Hf3BPb (Pm-3m) / GGA-PBEsol / density of states within about 0.2 eV of the Fermi level: 0.544 states/eV per atom / shear modulus (Hill average): 72.45 GPa / Young's modulus (Hill average): 183.1 GPa / elastic constant C11: 264.3 GPa / elastic constant C12: 61.59 GPa / elastic constant C44: 57.72 GPa
IrAl3 (P63/mmc) / GGA-PBEsol / density of states within about 0.2 eV of the Fermi level: 0.239 states/eV per atom